DFT results

| crystal | case | theory | remark | free-surface segregation energy from a substitutional site in bulk Ru (negative if bound) (solute at its most stable site on either fracture surface) [eV] |
|---|---|---|---|---|
| zirconium impurity at the (11-22)[1-100] symmetric tilt boundary in hexagonal close-packed ruthenium | areal solute density 1/0.95 nm⁻² | r2SCAN | not checked against measurements; the host has moments that may be an artifact | -1.58 |